First-principles data

[PBEsol] monoclinic Ti3MoSi2C6(100) in C2, 14.5 Å thick: surface energy = 1.58 J/m²